1. GaMn5 (Cmmm, orthorhombic): MACE-MPA-0 (machine-learned potential) (remark: doubtful: it relaxed to a cell whose proportions differ from the given one's by over 8%) ΔH_f -0.07 eV atom⁻¹
2. Ag2SiSe2S (Cmc21, orthorhombic): MACE-MPA-0 (machine-learned potential) ΔH_f -0.29 eV atom⁻¹